Simulation summary

wurtzite-phase CdS (P6_3mc) with an Al concentration of 5.5×10²⁰ cm⁻³ (2.78% of the Cd sites), periodic array of neutral dopants, at the undoped r2SCAN+rVV10 lattice, no spin-orbit coupling / HSE06 on r²SCAN geometries (remark: not checked against measurements) / E<sub>F</sub> − E<sub>C</sub> (undoped host with the same number of electrons in jellium): 0.972 eV
aqueous oxidation of the Ge-H bond of Ge(GeH3)3-H (a cluster model of germanium) by H2O2 with F⁻, 3 further explicit waters, etchant at 1 mol/L, its parts already together, one-step oxidation / ωB97M-V/C-PCM//B3LYP-D4 (remark: this method missed its lab check; B3LYP-D4 and ωB97M-V disagree, so the saddle may be misplaced; probably too high, as this functional overestimates saddles with a long O-O bond; ωB97M-V's barriers for Ge and SiGe are far above those from measured etch rates) / effective activation Gibbs energy at 25 °C (maximum rise above the lowest preceding minimum, reactants included): 165.5 kJ mol⁻¹ / log10 of the per-bond transition state theory rate in s⁻¹ at 25 °C with 1 M preformed etchant complex: -16.2
dissociation of adsorbed WBr into adsorbed W and Br on the Si-terminated (112) surface of tetragonal WSi<sub>2</sub> precovered with 14.5 Si per nm², 1.24 nm² cell / RPBE//rev-vdW-DF2 (remark: this method puts whole depositions too far uphill; the surface itself rearranges; the layer rearranges into a lower form than its reference; an adsorbed state may be short-lived; the search may have missed a lower arrangement of the layer) / reaction energy at infinite separation of the adsorbed species: -0.14 eV
adsorbate-free Cu (111) facet, Al atom (in C2H6Al; bonded to 2 C, and to 3 Cu of the surface) of the adsorbed product of the step AlHMe2 → AlMe2* + H*, coverage 1.14 per nm² / PBEsol ΔSCF on r²SCAN+rVV10 geometries (remark: not checked against measurements; the product may have lower forms) / core-level Al 2p3/2 binding-energy shift (relative to Al bonded to H and 2 C in gaseous AlHMe2, after adding the adsorbate-free surface's work function): -2.35 eV
the aqueous cleavage of the Si-N bond of Si(OSiH3)(NH2)2-NHSiH3 (a cluster model of silicon oxynitride) by H3PO4 with H3O⁺, 3 further explicit waters, etchant at 1 mol/L, its parts already together, associative path / PBE0-D3(BJ)/SMD//B3LYP-D4 (remark: this method missed its lab check; probably overstates the barrier, as another protonated group would leave first; ωB97M-V's Si-N barriers are far below those from measured etch rates) / effective activation Gibbs energy at 25 °C (maximum rise above the lowest preceding minimum, reactants included): 39.2 kJ mol⁻¹ / log10 of the per-bond transition state theory rate in s⁻¹ at 25 °C with 1 M preformed etchant complex: 5.9
Al(CH<sub>3</sub>)<sub>3</sub>(ads) → Al(CH<sub>3</sub>)<sub>2</sub>(ads) + CH<sub>3</sub>(ads) on Al<sub>3</sub>Ta(110) (Al termination, Cl precoverage 8.6 nm⁻²), 1.4 nm² cell / RPBE//rev-vdW-DF2 (remark: the layer has a lower arrangement that the search missed; the surface itself rearranges; counts from the reactant's rearranged layer; the top may be too high, as its layer is in a higher form than the reactant's; may include a further rebuilding of the surface; any barrier to entering the layer is left out; only an estimate, as no saddle converged) / E<sub>TS</sub> relative to the gas-phase reactant: 1.27 eV
a-In–Ga–Zn–O with cation ratio In:Ga:Zn = 2:1:1, O atom (bonded to 3 In; 3.59 Å from the defect) at an O vacancy holding two H (charge +2; as one H on metal and a hydroxyl; the missing O was bonded to 1 In, 2 Ga and 1 Zn; nearest metals Ga at 1.7 Å, Zn at 2.0 Å, In at 2.2 Å, Ga at 2.9 Å and In at 3.8 Å) / r2SCAN (remark: not checked against measurements; a learned potential made the glass; without the cell's charged background, about 0.2 eV higher per unit of positive charge; with the core hole its sign may differ) / O 1s binding energy shift in the initial-state approximation, relative to the O mean in the pristine film: -0.31 eV / O 1s BE shift (initial state only, same atom, defective minus pristine): 0.13 eV
HCO* on Ru(0001) bearing 3.1 pre-adsorbed N,N′-dimethylacetamidinate (Me-amd) ligands per nm², 1.59 nm² cell, Me-amd: N,N'-dimethylacetamidinate / rev-vdW-DF2 (remark: an adsorbed state may be short-lived) / shortest C–Ru bond length between adsorbate and surface: 1.96 Å / shortest O–Ru bond length between adsorbate and surface: 2.19 Å / C-H bond length of the adsorbed species: 1.13 Å / C-O bond length of the adsorbed species: 1.28 Å
HfSiO4 (I41/amd), Cu on Hf's site, net spin 2 μB at charge -1 and 1 μB at charge -2 / HSE06 + one-dimensional multiphonon theory (remark: the carrier changes its orbital on the way; from an extrapolated curve; other routes probably dominate; such values missed their lab check badly, and real capture can be far faster) / direct multiphonon hole capture cross-section at 300 K, charge state -2: 8e-19 cm² / direct multiphonon hole capture cross-section at 150 K, charge state -2: 1.3e-18 cm² / direct multiphonon hole capture cross-section at 450 K, charge state -2: 5.7e-19 cm² / hole capture coefficient C<sub>p</sub> at 300 K by direct multiphonon capture, initial charge state -2: 4.9e-12 cm³/s / activation energy of the hole capture cross section near 300 K for charge state -2: -0.02 eV
α-cristobalite SiO<sub>2</sub>(101) surface with 4.9 single silanol groups/nm², reaction O-SiH2(NHtBu)* + OH → O-SiH(NHtBu)* + H2O (hydrogen abstraction by a radical; following O-H* + SiH2(NHtBu)2 → O-SiH2(NHtBu)* + tBuNH2; the grafted Si is bonded to one O of the surface), 1.63 nm² cell / rev-vdW-DF2//r²SCAN+rVV10 (remark: not checked against measurements; no saddle was found) / overall ΔE‡ including the desorption step (greatest rise from any state to any that follows it): 0.16 eV
a CuInP2S6-type monolayer of CuInP2Se6, at -2% biaxial strain, relaxed from a polar start, dipole pointing up / PBEsol in Quantum ESPRESSO on VASP's geometries (remark: not checked against measurements; another form is lower than the polar one) / out-of-plane polarization P_2D (positive upward): 2.84 pC/m
Pd at the coincidence interface of Cu(111) with C-terminated 3C-SiC(-1-1-1), substituting on the most compressed Cu site, one solute atom per 0.72 nm², matched at 13:9 surface cells, rotated by 13.9°, SiC strained by -1.4% and -1.4% / r2SCAN (remark: not checked against measurements; an idealized interface, with no sites tried inside the SiC) / ΔE<sub>seg</sub> (bulk Cu substitutional reference, negative = exothermic segregation): 0.18 eV